Computed values

GaAl3O6 [R32] by DFT-PBEsol => E<sub>form</sub> -2.80 eV atom⁻¹
Mg2Mn2SeTe3 [P3m1] by WC (remark: not the ground state) => E<sub>form</sub> -0.51 eV atom⁻¹
SnGe3 [P-6m2] by DFT (LDA) (remark: doubtful: it includes the strain energy of another functional's geometry) => E<sub>form</sub> 0.07 eV atom⁻¹
iron(III) tantalate (FeTaO<sub>4</sub>) [Cmmm, orthorhombic] by DFT (LDA) (remark: not the ground state; doubtful: it includes the strain energy of another functional's geometry) => E<sub>form</sub> -2.39 eV atom⁻¹
AuIn [P4/mmm], started as P4/mmm by DFT-PBEsol => E<sub>form</sub> -0.15 eV atom⁻¹ [experimental value: AuIn (phase not stated): formation enthalpy -10.8 kcal/mol, or -0.234 eV/atom (298.15 K)]
InAl2BSb4 [P3m1] by DFT (LDA) => E<sub>form</sub> 0.15 eV atom⁻¹
Zr<sub>2</sub>HfN<sub>3</sub> [P2<sub>1</sub>/m, monoclinic] by DFT-PBE => E<sub>form</sub> -1.74 eV atom⁻¹
SnGe<sub>2</sub> [P-3m1, trigonal] by DFT (LDA) => E<sub>form</sub> 0.05 eV atom⁻¹